Ba2TeBr2Cl (I4/mmm, no. 139)
functional: PBE
magnetic moment: 0.00 μ_B/atom